rev-vdW-DF2 run on uncovered (0001) face of ruthenium, band of the C-O stretch of O bonded to C and Ru (2 modes per cell) at the reacting site after the step W(CO)5* → W(CO)4* + CO* (earlier: W(CO)6 dissociates at its bond to CO), 1.0 nm² per periodic cell (remark: not checked against measurements; the product may have lower forms) finished: infrared intensity (per cell, field normal to the surface) = 5.5 km/mol
r2SCAN+rVV10 run on uncovered (110) face of molybdenum, band of the antisymmetric C-H stretch of CH3 bonded to three Mo (one mode per cell) at the reacting site after the step OMe* → O* + CH3* (earlier: OMe is adsorbed alone), 1.1 nm² per periodic cell (remark: not checked against measurements; the product may have lower forms) finished: infrared intensity (per cell, field normal to the surface) = 0.0 km/mol
PBEsol run on α-cristobalite SiO2(101) with a single-silanol density of 4.9 nm⁻², band of the torsion of OH bonded to Si (one mode per cell) at the reacting site before the step O-HfI3* + H → O-HfI2* + HI (earlier: HfI4 binds at O-H and loses I as HI), 1.6 nm² per periodic cell (remark: not checked against measurements) finished: infrared intensity (per cell, field normal to the surface) = 0.2 km/mol
rev-vdW-DF2 run on β-Si3N4(0001) with 6.0 NH2/nm² and 6.0 NH/nm², band of the scissor of NH2 bonded to Hf and Si (one mode per cell) at the reacting site after the step N-Hf(NH2)(NEtMe)2* + NH3 → N-Hf(NH2)2(NEtMe)* + HNEtMe (earlier: Hf(NEtMe)4 binds at N-H and loses NEtMe as HNEtMe, then NH3 replaces the grafted group's NEtMe with NH2, releasing HNEtMe), 1.5 nm² per periodic cell (remark: not checked against measurements; the product may have lower forms) finished: infrared intensity (per cell, field normal to the surface) = 3.6 km/mol
r2SCAN+rVV10 run on (2×1) reconstruction of clean Si(001), band of the Si-Si stretch of SiH2 bonded to Si (one mode per cell) at the reacting site after the step Si2H6(g) → Si2H5* + H* (at the two atoms of one dimer (bare Si and bare Ge)), 2.4 nm² per periodic cell (remark: not checked against measurements; the product may have lower forms) finished: infrared intensity (per cell, field normal to the surface) = 1.1 km/mol
PBEsol run on amorphous InGaZnO4 surface carrying 6.9 × 10¹⁴ OH/cm², band of the torsion of OH bonded to Ga (one mode per cell) at the reacting site before the step O-H* + O-AlMe2* → (O)2AlMe* + CH4 (earlier: AlMe3 monomer binds at O-H and loses Me as CH4), 1.2 nm² per periodic cell (remark: not checked against measurements; one small patch, and a learned potential made the glass; rough, from few k-points) finished: infrared intensity (per cell, summed over both in-plane directions) = 26 km/mol
r2SCAN+rVV10 run on Si0.5Ge0.5(100) bearing OH at the Si end and H at the Ge end of each dimer, zigzagging along the dimer row, band of the antisymmetric C-H stretch of CH3 bonded to N (the lower in wavenumber of 2 such; 8 modes per cell) at the reacting site after the step O-H* + Hf(NMe2)4 → O-Hf(NMe2)3* + HNMe2, 1.2 nm² per periodic cell (remark: not checked against measurements; one random arrangement of the alloy; the product may have lower forms) finished: infrared intensity (per cell, field normal to the surface) = 160 km/mol
rev-vdW-DF2 run on hydroxylated α-Al2O3(0001) with a bridging OH density of 15.3 nm⁻², band of the bend of OH bonded to two Al and Ru (the lower in wavenumber of 2 such; one mode per cell) at the reacting site after the step Ru(dmbd)(CO)3 → Ru(dmbd)(CO)2* + CO (dmbd = 2,3-dimethylbutadiene), 1.4 nm² per periodic cell (remark: not checked against measurements; the product may have lower forms) finished: infrared intensity (per cell, field normal to the surface) = 0.1 km/mol